Calculated properties

ThPa₄ (space group P4/nmm) / DFT (r2SCAN) / magnetic moment 0.00 μ_B/atom
(101̄1)-oriented RaAl₂Ge₂ surface (space group P3̄m1) / DFT (r2SCAN) / surface energy 0.44 J m-2
Ca₂Pd₆BH (space group Fm3̄m) / DFT (r2SCAN) / magnetic moment 0.00 μ_B/atom
Cu₂Zn₂S₃ (space group P3m1) / DFT (r2SCAN) / volume 17.7 Å3/atom
Co23B6 (space group Fm-3m), (111) surface / learned potential, on a structure that it relaxed and DFT didn't / ΔE_N* (MLFF energy and relaxation, not DFT-relaxed) -0.89 eV / ΔE_O* (MLFF energy and relaxation, not DFT-relaxed) -0.50 eV / ΔΔE_ads(N − O) with both relaxation and energies from a machine-learning interatomic potential and no DFT relaxation -0.39 eV
CaLu₂O₄ (space group Fd3̄m) / DFT (r2SCAN) / calculated minimum direct band gap 4.25 eV
(001)-oriented Pt₅AlP surface (space group P4/mmm) / RPBE / DFT-RPBE adsorption energy E_ads of H -0.30 eV
LaCuBi₂ (space group P4/nmm) / DFT (PBEsol) / enthalpy of formation -0.58 eV atom⁻¹
YSF (yttrium sulfide fluoride) (space group P6₃/mmc) / DFT (r2SCAN) / enthalpy of formation -3.31 eV atom⁻¹
GaN: the GaN(10−10) surface with 1 Mg and 1 O added, structure 7d8cf4 / DFT (r2SCAN) / energy relative to the initial configuration -0.11 eV
Si(111) with mixed Cl/H/SiH₃ termination (1/3 ML each) under −2% strain / DFT (PBEsol) / grafting energy (ΔE_graft) -0.270 eV per site
NbRhSn half-Heusler / DFT (r2SCAN) / enthalpy of formation -0.58 eV atom⁻¹
Ge, doped with 10^20.29 cm⁻³ Ga, grown at 420 °C / r²SCAN / log10 of the free hole concentration p in cm⁻³ 20.29
BaSbS₃ (space group P2₁/c) / hybrid DFT (HSE06) / calculated minimum direct band gap 1.66 eV
NaAlTe2 (space group I-42d) / r²SCAN+rVV10 / volume 33.1 Å3/atom
CsBaRu4P4 (space group P4/mmm) / DFT (PBE) / volume 21.6 Å3/atom
B in Si(001) at +3.5% strain under As at Δμ = −0.12 eV / r²SCAN / surface energy γ 0.663 J m-2 / potential for clearing -0.894 eV / avg. surface stress 2.03 N/m / absolute chemical potential offset from the nearest phase boundary 0.69 eV / ΔE_seg 0.0120 eV
orthorhombic lanthanum cuprate / DFT (r2SCAN) / calculated band gap Eg 0.86 eV
TlGaF6 (space group R-3) / DFT (r2SCAN) / volume 13.3 Å3/atom
BaSnI (space group P3̄m1) / r²SCAN+rVV10 / mass per unit volume 5.01 g/cm3 / signed distance to the hull of all other phases (positive above) 81 meV atom⁻¹ / cohesive energy 3.68 eV atom⁻¹ / D(EF) 0.03 per eV per atom
Au Σ5(310) GB with both Y and Zn / PBE / work per unit area to separate the interface into two free surfaces 1.76 J m-2 / solute segregation energy ΔE_seg -0.471 eV per solute / GB expansion δz 1.68 angstrom
Li₂MoO₄ (dilithium molybdate) (space group Pnma) / G₀W₀@r²SCAN / min. Eg^dir (G0W0, r2SCAN start) 7.54 eV / energy of the minimum direct gap above Eg in r²SCAN-based G₀W₀ 0.02 eV
KPb4LaF12 (space group Cmmm) / DFT (r2SCAN) / volume 17.2 Å3/atom
(001)-oriented Bi₂ZrO₄Cl₂ surface (space group I4/mmm) / r²SCAN+rVV10 / depth of the valence band maximum below the vacuum level in semilocal DFT 7.33 eV / semilocal EA 4.51 eV
LaThB2C2 (space group C2/m) / DFT (r2SCAN) / mass per unit volume 7.18 g/cm3 / cohesive energy 6.75 eV atom⁻¹ / D(EF) 0.337 per eV per atom
WC-type zirconium monosulfide (space group P6̄m2) / DFT (r2SCAN) / magnetic moment 0.00 μ_B/atom
Cd₂P₂O₇ (cadmium pyrophosphate) (space group C2/m) / r²SCAN+rVV10 / magnetic moment 0.00 μ_B/atom
ZnF₂ (zinc difluoride) (space group P3̄m1) / hybrid DFT (HSE06) / calculated minimum direct band gap 6.65 eV [experimental value: ZnF2 (P42/mnm): band gap = 7.0 eV]
Er₂RhIrGa₄ (space group Amm2) / DFT (r2SCAN) / volume 17.8 Å3/atom
Ra₂WO₅ (space group Pnma) / DFT (r2SCAN) / mass per unit volume 9.11 g/cm3 / signed distance to the hull of all other phases (positive above) -27 meV atom⁻¹ / cohesive energy 6.00 eV atom⁻¹
LiZn₂AlTe₄ (space group Pnma), antimony-for-tellurium substitution / the study of a defect (r²SCAN+rVV10, against HSE06's band edges) / energy of formation of the defect with the Fermi energy at the gap centre, in the growth limit that favours it 0.50 eV / E_peak of the acceptor emission 0.69 eV / classical capture barrier height in the configuration coordinate diagram 0.18 eV
Ba₂Pt (space group P6₃/mmc) / DFT (PBE) / volume 34.7 Å3/atom